Calculated properties

A (0001)-oriented film of Co (cobalt) (about 10 Å thick, with Ir for the outermost Co) was studied in DFT-PBE, where its magnetization M equals 1.1 Bohr magnetons per atom. Within DFT-PBEsol, a (112̄0)-oriented surface of WC-type vanadium carbide (8.4 Å film) is found to have a magnetization M of 0.1 Bohr magnetons per atom. Within r2SCAN+rVV10, MoPtS₃Se in Pm is found to have a magnetization M of 0.0 Bohr magnetons per atom. Within DFT-PBE, Co3Ir in Pm-3m is found to have a magnetization M of 1.2 Bohr magnetons per atom.